Computed values

r2SCAN meta-GGA run on Al3Hf2Pd in #166, same cell size and shape as Hf2NiAl3 finished: ρ(300 K) = 25.9 μΩ·cm
DFT (PBEsol) run on CuGaZr6 in #200 finished: ρ(300 K) = 52.2 μΩ·cm
DFT (PBEsol) run on Cu3Ni in #25 finished: ρ(300 K) = 3.7 μΩ·cm [measured: Cu0.75Ni0.25 (alloy, Fm-3m): resistivity = 30.6 μΩ cm (polycrystal, 293 K, annealed, nominal composition)]
DFT (PBEsol) run on Al3Ca3CuSn2 in #189 finished: ρ(300 K) = 33.9 μΩ·cm